Crystal, Case, Theory, Remark, Result
amorphous InGaZnO4 with 6.9 OH per nm², "band of the bend of OH bonded to Ga (the lower in wavenumber of 2 such; one mode per cell) at the reacting site before the step O-GaMe2* + H2O → O-GaMe(OH)* + CH4 (earlier: GaMe3 binds at O-H and loses Me as CH4), 1.2 nm² cell", r2SCAN+rVV10, "such values missed their lab check in r2SCAN+rVV10; one small patch, and a learned potential made the glass", ν̃_harm 818 cm^-1; harmonic wavenumber ν̃ of the deuterated analogue (D instead of H) 590 cm^-1
α-cristobalite SiO2(101) with 4.9 single silanols per nm², "band of the torsion of OH bonded to Si (one mode per cell) at the reacting site before the step O-MoCl4* + N2H4 → O-MoCl3(NHNH2)* + HCl (earlier: MoCl5 binds at O-H and loses Cl as HCl), 1.6 nm² cell", r2SCAN+rVV10, such values missed their lab check in r2SCAN+rVV10, ν̃_harm 519 cm^-1; harmonic wavenumber ν̃ of the deuterated analogue (D instead of H) 381 cm^-1
otherwise H-covered Si(001)-2×1, "band of the umbrella of GeH3 bonded to Si (one mode per cell) at the reacting site after the step Ge2H6(g) → GeH3* + GeH3* (at the two atoms of one dimer (bare Si and bare Sn)), 2.4 nm² cell", PBEsol, the product may have lower forms, ν̃_harm 743 cm^-1
clean Ir(111), "band of the C-H stretch of CH bonded to two C and Pt (2 modes per cell) at the reacting site after the step Pt(MeCp)Me3 → C9H15Pt* + H* (Pt(MeCp)Me3 dissociates at a C-H bond of the ring's methyl), 1.0 nm² cell", rev-vdW-DF2, such values missed their lab check in r2SCAN+rVV10; the product may have lower forms, ω_harm (intensity-weighted mean) 3130 cm^-1
2H-WSe₂, "v_{Se}–N_{Se} complex, 2H polytype, at the measured lattice, charge 0, C1 but nearly C3v symmetry, local vibrational mode: the 2nd highest of 3", PBEsol, -, ν_harm 702 cm^-1
(1̄11) facet of monoclinic HfO₂ hydroxylated to 2.3 terminal and 2.3 bridging OH sites per nm², "gain peak (mostly the umbrella of CH3 bonded to Al and Hf) in the infrared difference spectrum (after less before, reacting groups only, field normal to the surface, 20 cm-1 line width) of the step O-H* + AlMe3 → O-AlMe2* + CH4, 1.3 nm² cell", r2SCAN+rVV10, such values missed their lab check in r2SCAN+rVV10; the product may have lower forms, ν̃_harm 1260 cm^-1
clean Mo(110), "band of the antisymmetric C-H stretch of CH3 bonded to Al (2 modes per cell) at the reacting site after the step AlMe3 → AlMe2* + Me*, 1.1 nm² cell", PBEsol, such values missed their lab check in r2SCAN+rVV10; the product may have lower forms, ω_harm (intensity-weighted mean) 3041 cm^-1
(0001) surface of β-Si₃N₄ bearing 6.0 NH₂ and 6.0 NH per square nanometer, "band of the C-C stretch of CH bonded to two C and Ru (mixed with the bend of CH bonded to two C and Ru; the higher in wavenumber of 2 such; 2 modes per cell) at the reacting site after the step N-H* + RuCp2 → N-Ru(C5H5)* + CpH, 1.5 nm² cell", r2SCAN+rVV10, such values missed their lab check in r2SCAN+rVV10; the product may have lower forms, ω_harm (intensity-weighted mean) 1370 cm^-1; harmonic wavenumber ν̃ of the deuterated analogue (D instead of H) 1342 cm^-1